First-principles data

Na₂CeTiS₄ (P2/m, monoclinic); DFT (r2SCAN); net moment: 0.25 μB/atom
TlCeVCl₆ (P-31c, trigonal); r²SCAN+U+rVV10; net moment: 0.00 μB/atom
Sc₄CoZn₃ (P4/mmm, tetragonal); DFT (r2SCAN); net moment: 0.00 μB/atom
KNp(SO4)2 (P-1); r²SCAN+U; net moment: 0.33 μB/atom
Cs₂LiCu₂Br₆ (C2/m, monoclinic); r²SCAN+U+rVV10; net moment: 0.00 μB/atom
Cs₃TlFe₂Cl₈ (C2, monoclinic); r²SCAN+U+rVV10; net moment: 0.00 μB/atom
NaGd(SeO₄)₂ (P-1, triclinic); DFT (r2SCAN); net moment: 0.58 μB/atom
Ti₂FeGa₃ (P6₃/mmc, hexagonal); DFT (r2SCAN); net moment: 0.00 μB/atom
Na2NpF8 (I4/mmm); DFT (r2SCAN); net moment: 0.09 μB/atom
K3UF7 (I41/a); r²SCAN+U; net moment: 0.18 μB/atom
SrMn₄O₈ (C2/m, monoclinic); r²SCAN+U; net moment: 1.08 μB/atom
Fe4NiPt3 (C2/m); DFT (r2SCAN); net moment: 1.79 μB/atom
Sc₂Co₃Pt (R-3m, rhombohedral); DFT (r2SCAN); net moment: 0.55 μB/atom
LiBa₂Cu₃O₆ (Fmmm, orthorhombic); DFT (r2SCAN); net moment: 0.00 μB/atom
La2NSe (R3m); DFT (r2SCAN); net moment: 0.20 μB/atom
FrMnP (P4/nmm, tetragonal); r²SCAN+rVV10; net moment: 0.00 μB/atom
Ba2ZrWO6 (I4/mmm); r²SCAN+U; net moment: 0.00 μB/atom
V₄RuRh₃ (Pmc2₁, orthorhombic); DFT (r2SCAN); net moment: 0.00 μB/atom
EuMgPb₂ (P4/mmm, tetragonal); DFT (r2SCAN); net moment: 0.00 μB/atom
MnP₂S₆ (C2/c, monoclinic); DFT (r2SCAN); net moment: 0.00 μB/atom
Ni(NO3)3 (Ima2); r²SCAN+U; net moment: 0.08 μB/atom
Hf2ZrCu9 (R-3m); DFT (r2SCAN); net moment: 0.08 μB/atom
SrRuF₅ (C2/c, monoclinic); DFT (r2SCAN); net moment: 0.00 μB/atom
Hg₂CdF₈ (P-1, triclinic); r²SCAN+rVV10; net moment: 0.00 μB/atom